a-HfO$_{2}$ with a surface OH coverage of 6.7 per nm², reaction [C6H5N]H* + ZnEt2 → [C6H5N]ZnEt* + C2H6 (ZnEt2 = diethylzinc) at a full inhibitor layer of aniline (bound by aniline + OH* → C6H6N* + H2O; 4.2 per nm²), at a gas pressure of 10 Pa, in a 1.19 nm² simulation cell | transition-state theory on rev-vdW-DF2//r2SCAN+rVV10 (remark: not checked against measurements; one patch of a glass that a learned potential made; with estimated vibrations) | base-10 logarithm of the unimolecular rate constant from the adsorbed state in s⁻¹ at 250 °C: -4.5
bare Cu(111) slab, reaction [C4H11O3Si]H* + Ru(EtCp)2 → [C4H11O3Si]Ru(EtCp)* + EtCpH (Ru(EtCp)2 = bis(ethylcyclopentadienyl)ruthenium) at a full inhibitor layer of butyltrihydroxysilane (bound by Si(nBu)(OH)3 → SiC4H11O3* + ½ H2; 5.4 per nm²), at a gas pressure of 10 Pa, in a 1.48 nm² simulation cell | transition-state theory on optB88-vdW//r2SCAN+rVV10 (remark: not checked against measurements; from a constrained structure, not a true saddle; the reference layer relaxed to a lower form; with estimated vibrations) | base-10 logarithm of the unimolecular rate constant from the adsorbed state in s⁻¹ at 250 °C: -48.9
silicon (100)-(2×1) surface in which every dimer carries one NH$_{2}$ group and one hydrogen atom (NH$_{2}$ always on the same side of the row), reaction N-H* + Ru(dmbd)(CO)3 → N-Ru(CO)3(dmbd·H)* (Ru(dmbd)(CO)3 = tricarbonyl(2,3-dimethylbutadiene)ruthenium), at a gas pressure of 10 Pa, in a 1.18 nm² simulation cell | transition-state theory on ωB97M-V//r2SCAN+rVV10 (remark: r2SCAN+rVV10 missed its lab check on sticking probabilities; a lower path may exist; with estimated vibrations) | base-10 logarithm of the unimolecular rate constant from the adsorbed state in s⁻¹ at 250 °C: -4.4
bare Ru(0001) slab, reaction Ru(tmm)(CO)3 → Ru(tmm)(CO)3* (between the inhibitors; Ru(tmm)(CO)3 = tricarbonyl(trimethylenemethane)ruthenium) at a full inhibitor layer of (tert-butyl)(dimethylamino)dimethylsilane (bound by SiMe2(tBu)(NMe2) → SiC8H20N* + ½ H2; 1.9 per nm²), at a gas pressure of 10 Pa, in a 1.57 nm² simulation cell | transition-state theory on rev-vdW-DF2//r2SCAN+rVV10 (remark: not checked against measurements; from a constrained structure, not a true saddle; the inhibitors move aside, over an unknown barrier; the top may be a constrained point on the way into the layer; with estimated vibrations) | base-10 logarithm of the unimolecular rate constant from the adsorbed state in s⁻¹ at 250 °C: -4.1
bare W(110) slab, reaction [C4H9S]* + AlMe2(OiPr) → Me* + [C4H9S]AlMe(OiPr) (AlMe2(OiPr) = isopropoxodimethylaluminium) at a full inhibitor layer of butanethiol (bound by BuSH → C4H9S* + ½ H2; 6.1 per nm²), less one molecule per cell,, at a gas pressure of 10 Pa, in a 1.48 nm² simulation cell | transition-state theory on rev-vdW-DF2//r2SCAN+rVV10 (remark: not checked against measurements; from a constrained structure, not a true saddle; the reference layer relaxed to a lower form; with estimated vibrations) | base-10 logarithm of the unimolecular rate constant from the adsorbed state in s⁻¹ at 250 °C: 1.3
clean (100) surface of TiN, reaction [C9H15N2]* + Ru(tmm)(CO)3 → [C9H15N2]Ru(tmm)(CO)2* + CO (Ru(tmm)(CO)3 = tricarbonyl(trimethylenemethane)ruthenium) at a full inhibitor layer of 1,3-diisopropylimidazol-2-ylidene (bound by IiPr → C9H15N2* + ½ H2; 1.7 per nm²), at a gas pressure of 10 Pa, in a 1.78 nm² simulation cell | transition-state theory on rev-vdW-DF2//r2SCAN+rVV10 (remark: not checked against measurements; from a constrained structure, not a true saddle; its electronic state is in doubt; with estimated vibrations) | base-10 logarithm of the unimolecular rate constant from the adsorbed state in s⁻¹ at 250 °C: -31.5
(101) surface of α-cristobalite SiO$_{2}$ at a coverage of 4.9 NH$_{2}$ nm⁻², reaction Mo(CO)6 → MoC6O6(NH2)* (in which the surface's Si-N bond parts, with what it took from the surface in brackets), at a gas pressure of 10 Pa, in a 1.63 nm² simulation cell | transition-state theory on optB88-vdW//r2SCAN+rVV10 (remark: r2SCAN+rVV10 missed its lab check on sticking probabilities; the slab has a lower form; the surface is metastable, as it has a lower form; with estimated vibrations) | base-10 logarithm of the unimolecular rate constant from the adsorbed state in s⁻¹ at 250 °C: -2.1